* intermetallic Ni5AgIn9 (space group P31m, No. 157), neutral vacant In site (next to 1 Ag, 6 In and 5 Ni), 30-atom simulation cell, with respect to the elemental phases: LDA (remark: doubtful: it includes the strain energy of another functional's geometry) energy of formation 1.89 eV
* intermetallic Pt4Ni3Ga (space group C2/m, No. 12), neutral vacant Ga site, 32-atom simulation cell, with respect to the elemental phases: HSE06 (remark: doubtful: it includes the strain energy of another functional's geometry) energy of formation 2.33 eV
* intermetallic Pd6AuAg (space group P4/mmm, No. 123), neutral vacant Pd site (next to 4 Ag and 8 Pd), 32-atom simulation cell, with respect to the elemental phases: PET-MAD-S 1.6 (machine-learned potential) energy of formation 1.10 eV
* intermetallic Y2PdAuAl4 (space group Amm2, No. 38), neutral Y on the Al site (5-fold site), 32-atom simulation cell, with respect to the elemental phases: PET-OMat-S (machine-learned potential) energy of formation 1.44 eV
* BaHBr2 (space group P2/m, No. 10), neutral vacant H site, 32-atom simulation cell, with respect to the elemental phases: TPSS (remark: doubtful: it includes the strain energy of another functional's geometry) energy of formation 2.13 eV
* intermetallic Ba6PdAu2Ag (space group R3, No. 146), neutral Ag on the Au site (next to 6 Ba and 1 Pd), 30-atom simulation cell, with respect to the elemental phases: vdW-DF-cx (remark: doubtful: it includes the strain energy of another functional's geometry) energy of formation 0.97 eV
* LaF2I (space group R-3m, No. 166), neutral vacant F site (6-fold site), 32-atom simulation cell, with respect to the elemental phases: LDA (remark: doubtful: it includes the strain energy of another functional's geometry) energy of formation 6.53 eV
* Sn2S3Te, neutral vacant S site (site 1 of 2) in a sheet, 36-atom simulation cell, with respect to the elemental phases: PET-OMat-S (machine-learned potential) energy of formation 1.18 eV
* calcium platinum zinc silicide Ca2Pt4ZnSi3 (space group P-4m2, No. 115), neutral Ca on the Zn site, 40-atom simulation cell, with respect to the elemental phases: HSE06 (remark: doubtful: it includes the strain energy of another functional's geometry) energy of formation 0.75 eV
* intermetallic TiNb2Cu (space group P4mm, No. 99), neutral Ti on the Nb site (next to 4 Cu, 8 Nb and 2 Ti), 32-atom simulation cell, with respect to the elemental phases: HSE06 (remark: doubtful: it includes the strain energy of another functional's geometry) energy of formation -0.12 eV
* intermetallic NbRu5NiAl5 (space group I-4m2, No. 119), neutral vacant Al site (site 3 of 3), 24-atom simulation cell, with respect to the elemental phases: r²SCAN energy of formation 4.35 eV
* Mg3Si2 (space group P4/mbm), neutral Mg vacancy (4-fold site), 40-atom cell, Si-rich: r²SCAN energy of formation 1.14 eV
* Na2AgSbBr6 (space group R3), neutral Ag-on-Na antisite (site 2 of 2), 40-atom cell, from the pure elements: SevenNet-l3i5 (machine-learned potential) energy of formation 2.54 eV
* V6RhGa (space group Pm-3), neutral Rh vacancy, 32-atom cell, from the pure elements: r2SCAN+SOC energy of formation 4.77 eV
* calcium platinum nitride CaPtN (space group P42/mmc, No. 131), neutral vacant N site, 24-atom simulation cell, with respect to the elemental phases: LDA (remark: doubtful: it includes the strain energy of another functional's geometry) energy of formation 2.68 eV
* HfPt4Se9Te (space group P3m1, No. 156), neutral vacant Se site (site 6 of 9), 45-atom simulation cell, with respect to the elemental phases: MACE-MPA-0 (machine-learned potential) (remark: doubtful: it includes the strain energy of another functional's geometry) energy of formation 1.51 eV
* GaAl4P2Sb3 (space group Imm2, No. 44), neutral Ga on the Al site (next to 1 P and 3 Sb), 30-atom simulation cell, with respect to the elemental phases: LDA (remark: doubtful: it includes the strain energy of another functional's geometry) energy of formation 0.14 eV
* zirconium titanium molybdenum nitride Zr2Ti4MoN7 (space group P-1, No. 2), neutral vacant N site (next to 1 Mo, 4 Ti and 1 Zr), 42-atom simulation cell, with respect to the elemental phases: PBEsol energy of formation 2.52 eV
* scandium cobalt titanium silicide ScCoTiSi2 (space group C2/m, No. 12), neutral Ti on the Si site (3-fold site), 30-atom simulation cell, with respect to the elemental phases: r2SCAN+rVV10 energy of formation 2.44 eV
* cadmium zinc selenide CdZnSe2 (space group R3m, No. 160), neutral vacant Zn site (site 2 of 2), 32-atom simulation cell, with respect to the elemental phases: r²SCAN energy of formation 3.62 eV
* Pt4SSe6Te (space group Cm, No. 8), neutral vacant Se site (site 4 of 6), 24-atom simulation cell, with respect to the elemental phases: PET-OMAD-S (machine-learned potential) (remark: doubtful: it includes the strain energy of another functional's geometry) energy of formation 1.77 eV
* intermetallic Ti2V5W5 (space group P3m1, No. 156), neutral W on the Ti site (14-fold site), 36-atom simulation cell, with respect to the elemental phases: PET-MAD-S 1.6 (machine-learned potential) energy of formation -0.18 eV
* Sr2SiS4 (space group Ama2, No. 40), neutral Li interstitial defect, 28-atom simulation cell, with respect to the elemental phases: MACE-MPA-0 (machine-learned potential) energy of formation -0.60 eV
* intermetallic ZrPd2 (space group I4/mmm, No. 139), neutral Zr on the Pd site, 27-atom supercell, Zr-rich conditions: r2SCAN+SOC (remark: doubtful: it includes the strain energy of another functional's geometry) energy of formation 0.38 eV
* ZrTi3C2S2 (space group P3m1), neutral Zr vacancy, 32-atom cell, from the pure elements: PET-OMat-S (machine-learned potential) energy of formation 4.25 eV
* V2Sn2S3Se5, neutral vacant Se site (site 1 of 5) in a sheet, 36-atom simulation cell, with respect to the elemental phases: N12 (remark: doubtful: it includes the strain energy of another functional's geometry) energy of formation 0.47 eV
* Zr2TiSn (space group P4/mmm), neutral Ti vacancy, 32-atom cell, from the pure elements: PET-OMAD-S (machine-learned potential) energy of formation 1.28 eV
* Sc6Sb2As3Te (space group C2/m, No. 12), neutral vacant Sc site (next to 3 As, 1 Sb and 2 Te), 36-atom simulation cell, with respect to the elemental phases: HSE06 (remark: doubtful: it includes the strain energy of another functional's geometry) energy of formation 2.98 eV
* Ti9VSi6 (space group P312), neutral Ti vacancy (site 3 of 4), 32-atom cell, from the pure elements: BLYP (remark: doubtful: it includes the strain energy of another functional's geometry) energy of formation 2.19 eV
* intermetallic Ca2IrPd3Ga4 (space group P-4m2, No. 115), neutral interstitial Ir, 30-atom simulation cell, with respect to the elemental phases: r²SCAN energy of formation 0.95 eV
* Ti4N3 (space group I4/mmm), neutral N vacancy (site 1 of 2), 35-atom cell, Ti-rich: PET-OMat-S (machine-learned potential) energy of formation 0.04 eV
* intermetallic ScHf3Pt12 (space group P4/mmm, No. 123), neutral Hf on the Pt site (site 1 of 5), 32-atom simulation cell, with respect to the elemental phases: r²SCAN energy of formation 1.14 eV